BiAg5Cl12 (space group P-1) by r2SCAN+rVV10 => average Bader charge of Ag 0.80 e, average Bader charge of Bi 1.74 e, average Bader charge of Cl -0.48 e
SnAg8Ca3 (space group R3m) by r2SCAN => electric field gradient Vzz at Sn 0.22 ×10²¹ V/m², asymmetry parameter of the electric field gradient at Sn 0.00
Ba3Pd3Sn (space group Cmcm) by r2SCAN => electric field gradient Vzz at Sn -7.28 ×10²¹ V/m², asymmetry parameter of the electric field gradient at Sn 0.52
ZrNiSb (space group P-6m2) by r2SCAN => wavelength of the reflectance dip 440 nm, reflectance at the dip 41 %
Sr2Mg5Ga3 (space group Cmc21) by r2SCAN => orbital-resolved DOS at EF for Sr 4d (eV⁻¹ per Sr atom) 0.53, orbital-resolved DOS at EF for Ga 4s (eV⁻¹ per Ga atom) 0.020, orbital-resolved DOS at EF for Ga 4p (eV⁻¹ per Ga atom) 0.77
Ti3Ni4Al (space group P4/mmm) by r2SCAN => unscreened free-electron (Drude) plasma energy 4.33 eV, unscreened plasma energy (minimum over polarisation directions) 4.11 eV, ħω of the lowest plasmon 15.89 eV, solar absorptance αs (opaque) 46 %, visible light transmittance of a 10 nm film 27 %, width of the energy range where the principal components of Re ε differ in sign 0.00 eV
Pd7MnP2 (space group I4/mmm) by r2SCAN => average Bader charge of Mn 0.96 e, average Bader charge of Pd -0.15 e, average Bader charge of P 0.04 e
RhNiTiGe (space group I-4m2) by r2SCAN (remark: metallic, and in good metals electrons carry most of the heat) => Pugh's ratio B/G 3.33, longitudinal speed of sound 5.66 km/s, transverse sound velocity 2.62 km/s, average elastic wave velocity vm 2.95 km/s, T_Debye 370 K, amorphous limit of the lattice thermal conductivity 1.1 W/m-K